DFT-PBEsol predicts that CaAlZr6N8 (P3m1) has a bulk elastic modulus of 228 GPa.
DFT-r2SCAN gives titanium monoxide (P-62m) a bulk elastic modulus of 234 GPa.